First-principles data

* substitutional B (on Si) at the (131) twin interface in Strukturbericht C54 TiSi2, solute density 1.37 per nm², axis labels chosen so that a < b < c: RPBE (remark: not checked against measurements) segregation energy from the same sort of site in bulk TiSi2 (negative if bound) at the most stable site -0.92 eV